Simulation summary

## tetragonal intermetallic BaY2Mg3 [P4/mmm, no. 123]
r2SCAN results
plasma frequency: 2.70 eV
rms Fermi velocity: 2.98 ×10⁵ m/s
resistivity times mean free path: 21.9 ×10⁻¹⁶ Ω m²
lowest plasma frequency: 2.16 eV
highest plasma frequency: 2.93 eV
resistivity times mean free path along best axis: 19.1 ×10⁻¹⁶ Ω m²